DFT results

[TASK] Al3AsInSb3 in R3m, #160: hole effective mass (harmonic mean over directions) = 0.217 mₑ